Computed values

Within r2SCAN meta-GGA, Sn3NiCa (I4mm) is found to have a DOS at the Fermi level (SOC included) of 0.31 per eV per atom. Within r2SCAN meta-GGA, ZnAg2Sr (Cmcm) is found to have an Im ε_inter at ħω = 0.5 eV of 106, an Im ε_inter at ħω = 0.75 eV of 52, an Im ε_inter at ħω = 1 eV of 33, an Im ε_inter at ħω = 1.25 eV of 25, an Im ε_inter at ħω = 1.5 eV of 20 and an Im ε_inter at ħω = 2 eV of 12. Pd2MgCa (P4/mmm) was studied in r2SCAN meta-GGA, where its ⟨q_Bader⟩(Ca) equals 1.31 e, its ⟨q_Bader⟩(Mg) equals 1.57 e and its ⟨q_Bader⟩(Pd) equals -1.44 e. Within r²SCAN shifted to the HSE06 gap, La6Ge2RuS14 (P3) is found to have a RI (long-wavelength limit) of 2.57, an electronic contribution to the dielectric constant of 6.62, an index of refraction at 589 nm of 2.77, a zero-frequency electronic birefringence Δn(0) of 0.056, an optical birefringence at 589 nm of 0.093 and a direct absorption onset at α = 1 μm⁻¹ of 2.25 eV.